Calculated properties

crystal  space group  system  functional  remark  result
Au2CuIn  P3m1  -  BLYP  -  density of states within about 0.4 eV of the Fermi level 0.298 states/eV per atom
Ag2CuSn  Pm  -  PBEsol  -  density of states within about 0.4 eV of the Fermi level 0.260 states/eV per atom
Co8 Mo1 Nb1 Ta2  P3m1, no. 156  under uniaxial strain of +0.8% in the [0001] direction  PBE  -  density of states within about 0.4 eV of the Fermi level 1.492 states/eV per atom; spin polarisation near the Fermi level -11.97 %; largest spin moment on one atom 1.115 μB; energy relative to the unstrained cell 0.783 meV/atom; uniaxial stress, positive in tension 2.412 GPa
Co9 Nb1 Ta1 Ti1  Amm2, no. 38  -  PBE  doubtful: the average over energy may be far from the value at the Fermi level itself, and can even change the other way  density of states within about 0.4 eV of the Fermi level 1.034 states/eV per atom
tungsten trisulfide  P6/mmm, no. 191  P = 4 GPa  r2SCAN  -  density of states within about 0.4 eV of the Fermi level 0.470 states/eV per atom
TaW3O8  Pmmm  -2.25% biaxial strain in the (100) plane, other dimensions held  revTPSS  -  density of states within about 0.4 eV of the Fermi level 0.386 states/eV per atom
C1 Cr1 N1 Ti1  Cm, no. 8  [001], [010] shear strain component = +3.6%  PBE  -  density of states within about 0.4 eV of the Fermi level 0.357 states/eV per atom; largest spin moment on one atom 1.691 μB
Al4 Co6 Nb1 Ta1  Pmm2, no. 25  -  r2SCAN  -  density of states within about 0.4 eV of the Fermi level 0.374 states/eV per atom; spin polarisation near the Fermi level 64.06 %; largest spin moment on one atom 1.056 μB